DFT-r2SCAN run on K4AgCd3F12 (space group No. 229) finished: shortest Ag–F bond length = 2.19 Å, shortest Cd–F bond length = 2.19 Å, shortest K–F bond length = 3.10 Å
DFT-r2SCAN run on ScMgZn11 (space group C2/m) finished: nearest-neighbour Zn–Zn distance = 2.52 Å, shortest Mg–Zn bond length = 2.61 Å, shortest Sc–Zn bond length = 3.07 Å
r2SCAN+rVV10 run on Cs2Au2SnS4 (space group Fddd) finished: shortest Au–S bond length = 2.31 Å, shortest Sn–S bond length = 2.43 Å, shortest Cs–S bond length = 3.52 Å
r2SCAN+rVV10 run on C28H24N8O10Zn (space group P-1) finished: shortest O–H bond length = 0.97 Å, shortest N–H bond length = 1.03 Å, shortest C–H bond length = 1.08 Å, shortest C–O bond length = 1.23 Å, shortest C–N bond length = 1.33 Å, nearest-neighbour C–C distance = 1.37 Å
DFT-r2SCAN run on Y2SnF8 (space group No. 12) finished: shortest Y–F bond length = 2.25 Å, shortest Sn–F bond length = 2.51 Å
DFT-r2SCAN run on LiTaSiO5 (space group No. 14) finished: shortest Si–O bond length = 1.62 Å, shortest Ta–O bond length = 1.89 Å, shortest Li–O bond length = 1.93 Å
DFT-r2SCAN run on Ca3Zn2P4 (space group No. 12) finished: nearest-neighbour P–P distance = 2.24 Å, shortest Zn–P bond length = 2.44 Å, shortest Ca–P bond length = 2.87 Å
r2SCAN+rVV10 run on K8HI4Br3 (space group No. 166) finished: shortest K–H bond length = 3.17 Å, shortest K–Br bond length = 3.27 Å, shortest K–I bond length = 3.44 Å
DFT-r2SCAN run on Ta2Ga (space group No. 140) finished: nearest-neighbour Ga–Ga distance = 2.55 Å, shortest Ta–Ga bond length = 2.69 Å
DFT-r2SCAN run on MgRh2Al10 (space group No. 63) finished: shortest Rh–Al bond length = 2.54 Å, nearest-neighbour Al–Al distance = 2.66 Å, shortest Mg–Al bond length = 3.09 Å
DFT-r2SCAN run on Li2BaMg(PO4)2 (space group No. 147) finished: shortest P–O bond length = 1.54 Å, shortest Li–O bond length = 1.97 Å, shortest Mg–O bond length = 2.11 Å, shortest Ba–O bond length = 2.82 Å
DFT-r2SCAN run on Co3PdAl4 (space group No. 123) finished: shortest Co–Al bond length = 2.45 Å, shortest Pd–Al bond length = 2.63 Å
DFT-r2SCAN run on Au3O2(CO3)2 (space group No. 14) finished: shortest C–O bond length = 1.27 Å, shortest Au–O bond length = 2.01 Å
DFT-r2SCAN run on ScZrPt2Zn2 (space group No. 164) finished: shortest Pt–Zn bond length = 2.54 Å, shortest Sc–Zn bond length = 2.94 Å, shortest Zr–Pt bond length = 2.94 Å
DFT-r2SCAN run on DyFe4Al8 (space group I4/mmm) finished: nearest-neighbour Fe–Fe distance = 2.50 Å, shortest Fe–Al bond length = 2.52 Å, shortest Dy–Al bond length = 2.97 Å
DFT-r2SCAN run on Y4ZnGa3 (space group No. 44) finished: nearest-neighbour Ga–Ga distance = 2.58 Å, shortest Zn–Ga bond length = 2.69 Å, shortest Y–Ga bond length = 3.04 Å, shortest Y–Zn bond length = 3.06 Å
DFT-r2SCAN run on Cs(NO3)2 (space group No. 15) finished: shortest N–O bond length = 1.24 Å, shortest Cs–O bond length = 3.22 Å
DFT-r2SCAN run on CsLiBeH4 (space group No. 11) finished: shortest Be–H bond length = 1.43 Å, shortest Li–H bond length = 1.80 Å, shortest Cs–H bond length = 3.00 Å
DFT-r2SCAN run on Pd2Pt3Sb2 (space group C2/m) finished: shortest Pt–Sb bond length = 2.66 Å, shortest Pd–Sb bond length = 2.68 Å, nearest-neighbour Pt–Pt distance = 2.68 Å
r2SCAN+rVV10 run on RbPaOBr4 (space group C2/m) finished: shortest Pa–O bond length = 2.08 Å, shortest Pa–Br bond length = 2.76 Å, shortest Rb–Br bond length = 3.48 Å
DFT-r2SCAN run on Na3LiTc2O6 (space group C2/m) finished: shortest Tc–O bond length = 2.04 Å, shortest Li–O bond length = 2.14 Å, shortest Na–O bond length = 2.29 Å
DFT-r2SCAN run on Pd2Cu2Ag3 (space group Cmmm) finished: nearest-neighbour Cu–Cu distance = 2.39 Å, shortest Cu–Ag bond length = 2.56 Å, shortest Pd–Cu bond length = 2.68 Å, nearest-neighbour Ag–Ag distance = 2.78 Å
r2SCAN+rVV10 run on Tl3DyAc2Te6 (space group No. 12) finished: shortest Dy–Te bond length = 3.11 Å, shortest Ac–Te bond length = 3.31 Å, shortest Tl–Te bond length = 3.43 Å
DFT-r2SCAN run on ordered ScMg1.5Zn1.5 (space group No. 6) finished: shortest Mg–Zn bond length = 2.73 Å, shortest Sc–Zn bond length = 2.86 Å, nearest-neighbour Mg–Mg distance = 2.89 Å